Computed values

[HSE06 hybrid DFT] AuSc23Se24S24 (P1): computed electronic band gap = 1.14 eV
[r2SCAN meta-GGA] BaTm2O4 (Cmcm), (110) surface: surface formation energy = 1.06 J m-2